[HSE06 on r²SCAN geometries] amorphous In-Zn oxide (In:Zn = 1:2), In atom (neighbours O at 2.10, 2.13, 2.17, 2.17, 2.48 and 2.50 Å; nearest metal Zn at 3.10 Å; 4.75 Å from the defect) at an O vacancy (charge +1; the missing O was bonded to 2 In and 1 Zn; nearest metals Zn at 1.7 Å, In at 2.1 Å, In at 2.1 Å, Zn at 2.9 Å and Zn at 3.2 Å) (remark: a learned potential made the glass; this form is never the stable one in HSE06): l = 0 component of the spin population in the atom's PAW augmentation sphere = 0.003 electrons, atomic p spin population (PAW sphere) = 0.002 electrons, atomic d spin population ρd within the PAW radius = 0.000 electrons
[DFT (r2SCAN)] TaN (P-6m2), Ru on Ta's site: Ru Bader charge = 0.34 e, atomic magnetic moment of ruthenium = 0.0 μ_B, trace of the relaxation volume tensor = -0.6 Å^3, nearest Ru–N separation = 2.17 Å, nearest Ru–Ta separation = 2.69 Å
[rev-vdW-DF2] CHOH adsorbed on Si-terminated ZrSi2(021) (axes c < a < b): adsorbate net charge from Bader charge analysis = -0.99 e, ΔΦ_ads at an area of 0.92 nm² per adsorbate = -0.21 eV, highest-frequency harmonic mode of the adsorbate = 3290 cm⁻¹
[LAK on r²SCAN geometries] amorphous ternary oxide containing gallium and zinc in a mole ratio of 1 to 2, Zn atom (neighbours O at 1.96, 1.98, 1.99 and 2.20 Å; nearest metal Zn at 2.87 Å; 1.9 Å from the defect) at an O vacancy (charge +1; the missing O was bonded to 1 Ga and 2 Zn; nearest metals Ga at 1.7 Å, Zn at 1.9 Å, Zn at 2.3 Å, Ga at 3.0 Å and Ga at 3.5 Å) (remark: not checked against measurements; a learned potential made the glass; the isotropic part lacks core polarization; this form is never the stable one in HSE06): isotropic part of the ⁶⁷Zn hyperfine interaction = 82.0 MHz, smallest-magnitude ⁶⁷Zn A-tensor principal component = 74.0 MHz, intermediate-magnitude principal value of the ⁶⁷Zn hyperfine tensor = 78.0 MHz, zinc-67 principal hyperfine parameter A of largest magnitude = 95.0 MHz
[CCSD(T)//ωB97X-D3(BJ)] dissociative electron attachment to gas-phase In(OH) giving In⁻ + OH (remark: not checked against measurements; an atom's spin-orbit lowering may be too small): thermodynamic threshold energy at 0 K = 3.74 eV
[LAK on r²SCAN geometries] a-InGaZnO4, Zn atom (bonded to 4 O; 3.72 Å from the defect) at an O vacancy holding one H (charge +1; as H on metal; the missing O was bonded to 2 In and 2 Zn; nearest metals In at 2.0 Å, Zn at 2.2 Å, Zn at 2.2 Å, In at 2.6 Å and Zn at 3.2 Å) (remark: such values missed their lab check; a learned potential made the glass; the sign means little, as η is near 1): ⁶⁷Zn NMR quadrupolar coupling parameter C_Q = 16.1 MHz
[CCSD(T)//ωB97X-D3(BJ)] gas-phase ion-pair formation e⁻ + PHMe → PH⁻ + CH3⁺ + e⁻ (remark: not checked against measurements): thermodynamic threshold energy at 0 K = 11.63 eV
[r²SCAN on r²SCAN+rVV10 geometries] clean NiSi(010) surface (indexed in Pnma with b as the shortest axis), intact adsorbed NiCp2, at a coverage of 0.89/nm² (remark: the thin slab distorts; the surface is metastable, as it has a lower form; partly dissociated, with a bond stretched by over 18%): post-adsorption work function φ = 4.25 eV
[DFT (r2SCAN)] hafnium (Hf) (No. 194), In_Hf at the (0001) I2 stacking fault (remark: this method missed its lab check): change in fault energy per 1% of sites, estimated for a dilute random solid solution = -24.7 mJ/m²
[ωB97M-V without VV10//ωB97X-D3(BJ)] gaseous AsH2(OiPr), name: isopropoxyarsine: permanent dipole moment = 1.32 D
[PBEsol (partly with r²SCAN force constants) + T-matrix and Boltzmann transport] ZB indium phosphide, substitutional Sn on the P site, [defect] = 1×10²⁰ cm⁻³, q = -1, ignoring scattering from mobile carriers (remark: the same calculation in r2SCAN missed its lab check on dopants that give free carriers; the defect's scattering is probably a little low): lattice thermal conductivity κL at 300 K including only the force-constant perturbation of the defect = 27.2 W m-1 K-1
[DFT (r2SCAN)] a-Ga2O3, O atom (bonded to 3 Ga; 3.72 Å from the defect) at an O vacancy holding one H (charge -1; as H on metal; the missing O was bonded to 3 Ga; nearest metals Ga at 1.7 Å, Ga at 1.9 Å, Ga at 2.2 Å, Ga at 2.7 Å and Ga at 3.2 Å) (remark: such values missed their lab check; a learned potential made the glass; metals trap two of the electrons, and in HSE06 such forms are almost never as stable as charge +1): ¹⁷O quadrupole coupling constant (C_Q) = 7.39 MHz, quadrupolar asymmetry parameter ηQ = 0.28
[transition-state theory on optB88-vdW//r²SCAN+rVV10] TiN (100), bare, reaction Mo(C6H6)2 → C12H11Mo* + H* (by C-H scission, with the H going to the surface's N), at a gas pressure of 10 Pa, in a 1.16 nm² simulation cell (remark: r2SCAN+rVV10 missed its lab check on sticking probabilities; a structure isn't fully relaxed; the product can fall back, so it assumes a further step that takes 1 s; with estimated vibrations): log10 of the net rate per site in s⁻¹ at 150 °C, for this reaction in the absence of competing ones = -13.9, log10 of the net rate per site in s⁻¹ at 250 °C, for this reaction in the absence of competing ones = -13.8, log10 of the net rate per site in s⁻¹ at 350 °C, for this reaction in the absence of competing ones = -13.7, log10 of the net rate per site in s⁻¹ at 450 °C, for this reaction in the absence of competing ones = -13.6
[PBE0-D3(BJ)//ωB97X-D3(BJ)] gas-phase dissociative ionization e⁻ + BF3(OMe2) → BF3⁺ + Me2O + 2 e⁻ (remark: not checked against measurements): thermodynamic threshold energy at 0 K = 15.60 eV
[rev-vdW-DF2//r²SCAN+rVV10] initially bare Cu(111), after adsorbing 27.3 F per nm², removal of one surface atom as CuF(g), 0.66 nm² cell (remark: not checked against measurements; a rebuilt layer, which a real surface needn't reach; an upper bound; its electronic state is in doubt): ΔE_removal at the most favorable site found, with any ligands drawn from the surface = 3.19 eV
[ωB97X-D3(BJ)] gaseous GaF2Br, name: bromodifluorogallium: Hirshfeld partial charge on gallium = 0.68 e, Hirshfeld charge on each F atom = -0.29 e, Hirshfeld partial charge on bromine = -0.11 e